compound, space group, system, method, remark, result
surface decomposition of CH3NCH2* to CH2NCH2* + H* on the Si termination of tetragonal-phase MoSi2(112), -, -, harmonic transition-state theory on RPBE//rev-vdW-DF2, -, "log10(k_1/s⁻¹), forward step, T = 200 °C 6.7; log10(k_1/s⁻¹), forward step, T = 300 °C 7.8; log10(k_1/s⁻¹), forward step, T = 400 °C 8.5; base-10 logarithm of the per-site reverse rate constant in s⁻¹ at 300 °C and unit coverages 4.1; log₁₀ of the surface reaction probability per collision from the gas phase at 300 °C -3.3"
reaction Ru(CH2CHCHCH2)(PhEt)* + O* → Ru(CH2CHCHCH)(PhEt)* + OH* on Ru(10-15), -, PhEt: ethylbenzene, rev-vdW-DF2, "a lower path, on which other bonds change too, may exist; a much lower path may exist; further bonds break past the saddle", "r(C···H) of the scissile bond in the transition structure 1.36 Å; H-O bond length in the transition state (forming bond) 1.31 Å; modulus of the imaginary harmonic frequency of the transition structure on a rigid slab 1564 cm⁻¹; Q_ads^TS (Bader, net) -1.42 e; ΔE_ZPE‡ for the forward reaction -0.22 eV"
gas-phase reaction CH2CCHC(CH2)OH → CH2CCCCH2 + H2O, -, -, ωB97M-V//PBE0-D3(BJ), not checked against measurements, molar enthalpy of reaction at 298 K 146.8 kJ mol⁻¹
amorphous In-Ga-Zn oxide (In:Ga:Zn = 2:2:1), -, -, HSE06 hybrid DFT, "a learned potential made the glass; this method's gaps are too narrow, to judge by measurements; larger cells give narrower gaps", "calculated electronic band gap, tail states included 2.51 eV"
titanium atom in place of scandium at the Σ5 [001](310) symmetric tilt grain boundary in L12 Al3Sc, -, "substituting for Sc 2.2 Å from the boundary plane, one solute atom per 1.06 nm²", r2SCAN meta-GGA, not checked against measurements, segregation energy relative to a substitutional site in bulk Al3Sc (negative = favorable segregation) 0.07 eV
water-solvated [CaCl(OH)(H2O)4] complex, -, "octahedral, singlet", ωB97M-V/SMD//B3LYP-D4 with 12 explicit outer waters, a species may have a lower form, total outer-water charge (IAO) -0.01 e
amorphous InGaZnO4 capped with amorphous Al2O3, -, "added N atom (bonded to 1 Ga at 1.89 Å, 1 Zn at 1.95 Å and 2 In at 2.14 to 2.24 Å; 2.5 Å into the amorphous InGaZnO4 from the interface) at an O vacancy with added N (charge -1; 2.5 Å into the amorphous InGaZnO4 from the interface) in a stack", r2SCAN ΔSCF on HSE06 geometries, atoms' shifts narrowly missed their lab check; one small model of the interface; includes a wider rearrangement of the stack, "binding energy (BE) of nitrogen 1s electrons referred to the top of the valence band of amorphous InGaZnO4, calibrated using one measured line 394.80 eV"
H_i in a-In-Ga-Zn-O (In:Ga:Zn = 1:2:1), -, "charge -1, with H bonded to Ga at 1.60 Å, Zn at 2.09 Å, and 2.38 Å from the nearest O", r2SCAN meta-GGA, a learned potential made the glass; this method's wavenumbers just missed their lab check, highest harmonic wavenumber of H 1694 cm⁻¹; q_Bader(H) -0.44 e
decomposition of adsorbed SiIOC(CH3)(CHC(CH3)(O)) to adsorbed acetylacetonate and adsorbed SiI on the silicon-terminated (011) surface of IrSi (indexed with b < a < c), -, acac: acetylacetonate, optB88-vdW//rev-vdW-DF2, the same calculation in rev-vdW-DF2 missed its lab check; a much lower path may exist, E_a from the adsorbed reactant 1.20 eV
Si-terminated NiSi2(111) with one Ni atom 0.7 Å below the surface replaced by Al, -, -, RPBE on rescaled rev-vdW-DF2 geometries, the same calculation in rev-vdW-DF2 missed its lab check on pure metals, substitution energy of Al for Ni relative to solid Al and ferromagnetic bulk Ni 1.93 eV
V6C5, P3112, -, rev-vdW-DF2, not checked against measurements, E_f -0.63 eV per atom
Al(N(CH3)2)2F adsorbed on Al-terminated RuAl(100), -, -, detailed balance with unit sticking on RPBE//rev-vdW-DF2, the same calculation in rev-vdW-DF2 missed its lab check on binding energies, log10(k_d/s⁻¹) for desorption at 200 °C 0.5; log10(k_d/s⁻¹) for desorption at 300 °C 3.9; log10(k_d/s⁻¹) for desorption at 400 °C 6.3